Simulation summary

Formula, Symmetry, Case, Method, Remark, Result
Ti6WO12, R-3, -, PBEsol, -, B0 191 GPa
HfTi3N, Amm2, -, HSE06, doubtful: it includes the strain energy of another functional's geometry, ΔH_mix relative to Ti4N (Cmmm) and Hf4N (Cmmm) 43.90 meV atom⁻¹
ordered Mg0.5Hg0.5I, P63/mmc, "substitutional chlorine on the iodine site (Cl_I), doped with 6.25% chlorine", HSE06, -, cell parameter a 4.134 Å; average distance from the dopant site to its 3 nearest neighbors 2.596 Å
Mg2FeRh4Ge, P4/mmm, -, PBEsol, -, DOS within ~0.4 eV of EF 0.348 states/eV per atom; electron spin polarization in an energy window around EF -4.60 %; max. atomic spin moment ms 3.294 μB
Sc2In3(100) surface, P4/m, film 17.7 angstroms in thickness, LDA, doubtful: it includes the strain energy of another functional's geometry, surface energy per unit area 1.3 J/m2
MgPd2Cu(110) surface, Fm-3m, film 4.3 angstroms in thickness, PBEsol, -, surface energy per unit area 1.5 J/m2
NiAs-type PtSn, -, "substitutional chromium on the tin site (Cr_Sn), 1/16 substitution", PET-OMat-S (machine-learned potential), -, substitution energy 1.9 eV
Zr2PdSi2(100) surface, Immm, film 3.8 angstroms in thickness, r2SCAN, -, average nearest-neighbour interatomic distance 2.520 Å; z_max − z_min of the slab's atomic positions 2.226 Å; min. internuclear distance 2.421 Å
Hg2Zn3Te5, R3m, -, HSEsol, -, theoretical band gap Eg 0.8 eV
Ti2CoZn, P4/mmm, "(110) surface, 8.5 Å film", r2SCAN, -, average nearest-neighbour interatomic distance 2.527 Å; z_max − z_min of the slab's atomic positions 6.533 Å; min. internuclear distance 2.400 Å
YCuO3(100) surface, Pnma, film 6.2 angstroms in thickness, PBEsol+U, doubtful: it includes the strain energy of another functional's geometry, surface energy per unit area 1.2 J/m2
D019 MoCo3, -, "substitutional tungsten on the molybdenum site (W_Mo), doped with 16.7% tungsten", PBEsol, -, cell parameter a 5.040 Å; c-axis lattice parameter 4.033 Å; average distance from the dopant site to its 12 nearest neighbors 2.518 Å; atomic volume change ΔΩ/Ω0 0.115 %